With r2SCAN ΔSCF on r2SCAN+rVV10 geometries, we obtain for a surface Mo atom (bonded to H and 10 Mo, and to Al of the adsorbate; level with the adsorbate-free surface's top heavy atom; one of 3 alike) beside intact adsorbed AlH3(NMe3) on clean Mo(110) (0.89 nm⁻² coverage) (remark: its lab check passed, but had no case like this; at best metastable, as a reacted form is lower) a Mo 3d5/2 core-level binding energy (CLBE, Fermi-level reference, aligned to one measured peak) of 227.63 eV, a Mo 3d5/2 binding energy shift relative to the substrate peak of -0.27 eV, a Mo 3d5/2 CLS in the initial-state approximation, relative to the substrate peak of -0.21 eV and a Mo 3d5/2 final-state shift vs. the substrate line of -0.06 eV.